{"formula": "SrCaNCl", "sg": "R3m", "xc": "PBEsol", "total (electronic + ionic) dielectric constant": 14.6}
{"formula": "CsTl2I3", "sg": "P-3m1", "xc": "PBEsol", "total (electronic + ionic) dielectric constant": 11.9}
{"formula": "magnesium orthosilicate", "sg": "Imma", "xc": "r2SCAN", "total (electronic + ionic) dielectric constant": 9.7, "observed": "Mg2SiO4 (forsterite, Pnma): static permittivity 6.5 (commercial forsterite ceramic)"}
{"formula": "ScPS2Se2", "sg": "C2", "xc": "r2SCAN", "remark": "doubtful", "total (electronic + ionic) dielectric constant": 13.7}
{"formula": "w-boron nitride", "case": "[1-100]–[11-20] shear strain: +1.12%", "xc": "PBEsol", "total (electronic + ionic) dielectric constant": 6.8, "observed": "unstrained BN (phase not stated): static permittivity 4 (ceramic, at 1 MHz)"}
{"formula": "MgBeZn2Se4", "sg": "P3m1", "xc": "r2SCAN", "total (electronic + ionic) dielectric constant": 8.5}
{"formula": "Sc2O2ClBr", "sg": "P4mm", "xc": "SOGGA", "total (electronic + ionic) dielectric constant": 34.1}
{"formula": "SrCaZrPbO6", "sg": "R3", "case": "uniaxial strain ∥ [1-100]: +0.8%", "xc": "r2SCAN", "total (electronic + ionic) dielectric constant": 22.0}